DFT results

r2SCAN+rVV10, without spin-orbit coupling, over all directions gives orthorhombic Li2GeSe3 (Cmc2_1) a mean electron mass of 0.70 m_e. DFT (r2SCAN) predicts that eulytite-type Bi4Ge3O12 has a mean electron mass of 1.75 m_e. r2SCAN+rVV10 predicts that monoclinic Sn(SO4)F2 (P2_1/c) has a mean electron mass of 0.56 m_e. HSE06 with spin-orbit coupling where it matters, over all directions predicts that orthorhombic Ba2As2O7 (Pnma) has a mean electron mass of 0.51 m_e. r2SCAN+rVV10 predicts that rhombohedral Ag3InF6 (R3) has a mean electron mass of 0.45 m_e. r2SCAN, without spin-orbit coupling, over all directions gives orthorhombic Ge11Si5O32 (Cmmm) a mean electron mass of 0.50 m_e. HSE06 with spin-orbit coupling where it matters, over all directions gives tetragonal GaSnTaO6 (P4_2nm) a mean electron mass of 0.65 m_e. r2SCAN+rVV10 predicts that Mg4MnTe5 (I-4) has a mean electron mass of 1.04 m_e. r2SCAN+rVV10 gives cubic Na2HgCl4 (Fd-3m) a mean electron mass of 0.43 m_e. HSE06 with spin-orbit coupling where it matters, over all directions predicts that orthorhombic BaGeN2 (Cmce) (carriers: electrons) has a mean electron mass of 0.35 m_e. r2SCAN+rVV10, over all directions predicts that hexagonal SrAlSbO (P6_3mc) has a mean electron mass of 0.28 m_e. r2SCAN+rVV10, without spin-orbit coupling, over all directions gives monoclinic ZnBe4Se4S (P2_1) a mean electron mass of 0.51 m_e. HSE06 with spin-orbit coupling where it matters, over all directions predicts that ilmenite-type ZnGeO3 (R-3) has a mean electron mass of 0.27 m_e. r2SCAN, without spin-orbit coupling, over all directions predicts that HP1-SiS2 (P2_1/c) has a mean electron mass of 0.76 m_e. r2SCAN+rVV10, without spin-orbit coupling, over all directions predicts that monoclinic Mg2Be6Te3Se5 (Pm) has a mean electron mass of 0.43 m_e. r2SCAN, without spin-orbit coupling, over all directions gives β-NaFeO2-type LiGaS2 a mean electron mass of 0.45 m_e. HSE06 with spin-orbit coupling where it matters, over all directions predicts that monoclinic Ga2AlIrO6 (P2_1/m) (carriers: electrons) has a mean electron mass of 0.36 m_e. HSE06 with spin-orbit coupling where it matters, over all directions gives Tl8Ge5O14 (R-3c) (carriers: electrons) a mean electron mass of 0.85 m_e. HSE06 with spin-orbit coupling where it matters, over all directions gives orthorhombic SbO(AsO4) (P2_12_12_1) (carriers: electrons) a mean electron mass of 0.42 m_e. r2SCAN, without spin-orbit coupling, over all directions gives orthorhombic MgZn2Be3S6 (Pna2_1) a mean electron mass of 0.66 m_e. r2SCAN+rVV10 gives tetragonal ZnF2 a mean electron mass of 0.45 m_e. r2SCAN, without spin-orbit coupling, over all directions gives orthorhombic ZnGa2SiN4 (Pmn2_1) a mean electron mass of 0.27 m_e. DFT (r2SCAN) predicts that orthorhombic SiC (Pbca) has a mean electron mass of 0.42 m_e. Measurements on SiC (α, P63mc) find an electron mass of 0.6 m_e (averaged effective mass). r2SCAN, over all directions predicts that monoclinic SrCaNd2Ga2O8 (P2_1) has a mean electron mass of 0.72 m_e.